Computed values

Calculations on monoclinic Hf2TiSnTe6S2 (space group P2/m) with r²SCAN+D3(BJ) yield a volume per atom of 29 Å³/atom.
Calculations on AlB2-type NbB2 (space group P6/mmm) with DFT-r2SCAN yield a volume per atom of 9 Å³/atom.